Simulation summary

[MACE-MPA-0 (machine-learned potential)] orthorhombic Al1 N5 Sc3 Y1 (Imm2): ΔH_f = -1.64 eV atom⁻¹
[r2SCAN] SnSi8C (R3m): ΔH_f = 0.30 eV atom⁻¹
[OFR2] orthorhombic C3 Si2 Sn3 (Fmm2): ΔH_f = 0.58 eV atom⁻¹
[TPSS] orthorhombic Pb1 S4 Sn2 Zn1 (Pmm2) (remark: doubtful: it includes the strain energy of another functional's geometry): ΔH_f = -0.44 eV atom⁻¹